First-principles data

At the r2SCAN level, Sc2Ni2Si(010) surface (space group C2/c) (d_slab = 5.0 Å) shows a mean nearest-neighbor separation of 2.374 Å, a film thickness measured between the outermost atomic centers of 3.776 Å and a minimum nearest-neighbour distance of 2.242 Å.
According to r²SCAN+D3(BJ), a sheet of TcCl3 (space group C2/m) (1 layer) has a mean nearest-neighbor separation of 2.364 Å, a geometric thickness (center to center of the outermost atoms) of 3.336 Å, an a of 6.068 Å and a lattice constant b of 9.468 Å.